Calculated properties

crystal; space group; method; remark; net magnetization [μB per atom]
ordered Ba0.75Ca0.25O; R-3c; DFT (r2SCAN); -; 0.0
double perovskite NaBa2ReO6; -; DFT (r2SCAN); -; 0.0
Tb7RhI12; R-3; hybrid DFT (HSE06); 4f moments left out; 0.0
MnCo2Ga3; P4/mmm; DFT (r2SCAN); -; 0.0
Ba2MgAg3Bi4; P-4m2; r2SCAN+rVV10; -; 0.0
NiAsO3; P1; DFT (r2SCAN); -; 0.0
Mn3O5(OH); Pnma; DFT (r2SCAN); -; 0.0
La3NS3; Pnma; DFT (r2SCAN); -; 0.0